{"compound": "Ca2Pd3", "space_group": "Immm", "method": "r2SCAN", "phonon-limited resistivity at 300 K along the most conductive direction (r2SCAN) [μΩ cm]": 9.05, "resistivity ratio of the least conductive to the most conductive direction at the r2SCAN level": 1.97, "phonon-limited resistivity at 77 K from the Ziman formula (r2SCAN) [μΩ cm]": 2.15, "r2SCAN relative temperature coefficient of the electron-phonon resistivity, d(ln ρ)/dT, at 300 K [% per K]": 0.35, "Drude mean free time of electrons at 300 K from the r2SCAN functional [fs]": 30.9, "plasma energy ħω_p (r2SCAN) [eV]": 3.76}
{"compound": "LuThP2", "space_group": "P4/mmm", "method": "r2SCAN", "phonon-limited resistivity at 300 K along the most conductive direction (r2SCAN) [μΩ cm]": 13.76, "resistivity ratio of the least conductive to the most conductive direction at the r2SCAN level": 1.06, "phonon-limited resistivity at 77 K from the Ziman formula (r2SCAN) [μΩ cm]": 2.10, "r2SCAN relative temperature coefficient of the electron-phonon resistivity, d(ln ρ)/dT, at 300 K [% per K]": 0.37, "Drude scattering time τ at 300 K [fs]": 15.6, "plasma energy ħω_p (r2SCAN) [eV]": 4.72}
{"compound": "Zr2InN", "space_group": "P63/mmc", "method": "r2SCAN", "phonon-limited resistivity at 300 K along the most conductive direction (r2SCAN) [μΩ cm]": 30.50, "resistivity ratio of the least conductive to the most conductive direction at the r2SCAN level": 1.1, "phonon-limited resistivity at 77 K from the Ziman formula (r2SCAN) [μΩ cm]": 4.01, "r2SCAN relative temperature coefficient of the electron-phonon resistivity, d(ln ρ)/dT, at 300 K [% per K]": 0.39, "Drude mean free time of electrons at 300 K from the r2SCAN functional [fs]": 11.1, "plasma energy ħω_p (r2SCAN) [eV]": 3.74}
{"compound": "CeMg2Si2-type BaPd2As2", "method": "r2SCAN", "phonon-limited resistivity at 300 K along the most conductive direction (r2SCAN) [μΩ cm]": 22.49, "resistivity ratio of the least conductive to the most conductive direction at the r2SCAN level": 2.18, "phonon-limited resistivity at 77 K from the Ziman formula (r2SCAN) [μΩ cm]": 5.58, "r2SCAN relative temperature coefficient of the electron-phonon resistivity, d(ln ρ)/dT, at 300 K [% per K]": 0.35, "Drude mean free time of electrons at 300 K from the r2SCAN functional [fs]": 9.9, "plasma energy ħω_p (r2SCAN) [eV]": 4.24}
{"compound": "Y3MgN", "space_group": "Pm-3m", "method": "r2SCAN", "phonon-limited resistivity at 300 K along the most conductive direction (r2SCAN) [μΩ cm]": 142.64, "resistivity ratio of the least conductive to the most conductive direction at the r2SCAN level": 1, "phonon-limited resistivity at 77 K from the Ziman formula (r2SCAN) [μΩ cm]": 28.32, "r2SCAN relative temperature coefficient of the electron-phonon resistivity, d(ln ρ)/dT, at 300 K [% per K]": 0.35, "Drude mean free time of electrons at 300 K from the r2SCAN functional [fs]": 11.5, "plasma energy ħω_p (r2SCAN) [eV]": 1.73}
{"compound": "ThCo2Be2", "space_group": "I4/mmm", "method": "r2SCAN", "phonon-limited resistivity at 300 K along the most conductive direction (r2SCAN) [μΩ cm]": 11.31, "resistivity ratio of the least conductive to the most conductive direction at the r2SCAN level": 3.29, "phonon-limited resistivity at 77 K from the Ziman formula (r2SCAN) [μΩ cm]": 3.34, "r2SCAN relative temperature coefficient of the electron-phonon resistivity, d(ln ρ)/dT, at 300 K [% per K]": 0.381, "Drude mean free time of electrons at 300 K from the r2SCAN functional [fs]": 13.1, "plasma energy ħω_p (r2SCAN) [eV]": 4.21}
{"compound": "MgIr3Al2", "space_group": "Cmmm", "method": "r2SCAN", "phonon-limited resistivity at 300 K along the most conductive direction (r2SCAN) [μΩ cm]": 1.79, "resistivity ratio of the least conductive to the most conductive direction at the r2SCAN level": 1.2, "phonon-limited resistivity at 77 K from the Ziman formula (r2SCAN) [μΩ cm]": 0.28, "r2SCAN relative temperature coefficient of the electron-phonon resistivity, d(ln ρ)/dT, at 300 K [% per K]": 0.384, "Drude mean free time of electrons at 300 K from the r2SCAN functional [fs]": 62.7, "plasma energy ħω_p (r2SCAN) [eV]": 6.32}
{"compound": "PdAl", "space_group": "P213", "method": "r2SCAN", "phonon-limited resistivity at 300 K along the most conductive direction (r2SCAN) [μΩ cm]": 13.54, "resistivity ratio of the least conductive to the most conductive direction at the r2SCAN level": 1, "resistivity due to phonon scattering at 77 K, calculated with Ziman's formula [μΩ cm]": 1.82, "r2SCAN relative temperature coefficient of the electron-phonon resistivity, d(ln ρ)/dT, at 300 K [% per K]": 0.38, "Drude mean free time of electrons at 300 K from the r2SCAN functional [fs]": 20.4, "plasma energy ħω_p (r2SCAN) [eV]": 4.21}
{"compound": "YBeAl3", "space_group": "I4mm", "method": "r2SCAN", "phonon-limited resistivity at 300 K along the most conductive direction (r2SCAN) [μΩ cm]": 23.34, "resistivity ratio of the least conductive to the most conductive direction at the r2SCAN level": 1.18, "phonon-limited resistivity at 77 K from the Ziman formula (r2SCAN) [μΩ cm]": 2.75, "phonon-limited (1/ρ)(dρ/dT) at T = 300 K [% per K]": 0.404, "Drude mean free time of electrons at 300 K from the r2SCAN functional [fs]": 17.7, "plasma energy ħω_p (r2SCAN) [eV]": 3.36}
{"compound": "Lu2RhIr", "space_group": "Fm-3m", "method": "r2SCAN", "phonon-limited resistivity at 300 K along the most conductive direction (r2SCAN) [μΩ cm]": 4.35, "resistivity ratio of the least conductive to the most conductive direction at the r2SCAN level": 1, "phonon-limited resistivity at 77 K from the Ziman formula (r2SCAN) [μΩ cm]": 0.84, "r2SCAN relative temperature coefficient of the electron-phonon resistivity, d(ln ρ)/dT, at 300 K [% per K]": 0.35, "Drude mean free time of electrons at 300 K from the r2SCAN functional [fs]": 68.3, "plasma energy ħω_p (r2SCAN) [eV]": 4.06}
{"compound": "ε-Ti2N", "method": "r2SCAN", "phonon-limited resistivity at 300 K along the most conductive direction (r2SCAN) [μΩ cm]": 13.01}
{"compound": "SrPtBe", "space_group": "P213", "method": "r2SCAN", "phonon-limited resistivity at 300 K along the most conductive direction (r2SCAN) [μΩ cm]": 90.23, "resistivity ratio of the least conductive to the most conductive direction at the r2SCAN level": 1, "phonon-limited resistivity at 77 K from the Ziman formula (r2SCAN) [μΩ cm]": 17.12, "phonon-limited (1/ρ)(dρ/dT) at T = 300 K [% per K]": 0.37, "Drude mean free time of electrons at 300 K from the r2SCAN functional [fs]": 6.8, "plasma energy ħω_p (r2SCAN) [eV]": 2.82}
{"compound": "LiNi2P2", "space_group": "I4/mmm", "method": "r2SCAN", "phonon-limited resistivity at 300 K along the most conductive direction (r2SCAN) [μΩ cm]": 18.59}
{"compound": "Y2B3H", "space_group": "R-3m", "method": "r2SCAN", "phonon-limited resistivity at 300 K along the most conductive direction (r2SCAN) [μΩ cm]": 22.43, "resistivity ratio of the least conductive to the most conductive direction at the r2SCAN level": 1.26, "phonon-limited resistivity at 77 K from the Ziman formula (r2SCAN) [μΩ cm]": 2.08, "phonon-limited (1/ρ)(dρ/dT) at T = 300 K [% per K]": 0.457, "Drude mean free time of electrons at 300 K from the r2SCAN functional [fs]": 10.9, "plasma energy ħω_p (r2SCAN) [eV]": 4.31}
{"compound": "LaPd3", "space_group": "I4/mmm", "method": "r2SCAN", "phonon-limited resistivity at 300 K along the most conductive direction (r2SCAN) [μΩ cm]": 28.07, "resistivity ratio of the least conductive to the most conductive direction at the r2SCAN level": 1.35, "phonon-limited resistivity at 77 K from the Ziman formula (r2SCAN) [μΩ cm]": 7.23, "r2SCAN relative temperature coefficient of the electron-phonon resistivity, d(ln ρ)/dT, at 300 K [% per K]": 0.34, "Drude mean free time of electrons at 300 K from the r2SCAN functional [fs]": 8.3, "plasma energy ħω_p (r2SCAN) [eV]": 4.18}
{"compound": "Ti2B2C", "space_group": "P63/mmc", "method": "r2SCAN", "phonon-limited resistivity at 300 K along the most conductive direction (r2SCAN) [μΩ cm]": 7.45, "resistivity ratio of the least conductive to the most conductive direction at the r2SCAN level": 1.33, "phonon-limited resistivity at 77 K from the Ziman formula (r2SCAN) [μΩ cm]": 0.24, "r2SCAN relative temperature coefficient of the electron-phonon resistivity, d(ln ρ)/dT, at 300 K [% per K]": 0.554, "Drude mean free time of electrons at 300 K from the r2SCAN functional [fs]": 49.7, "plasma energy ħω_p (r2SCAN) [eV]": 3.32}